DFT results

Compound  Functional  Remark  Work of separation [J/m²]
Pnma TiSi(001) on F4̄3m GaP(110)  r²SCAN+rVV10  this method failed a lab check: work of separation  1.37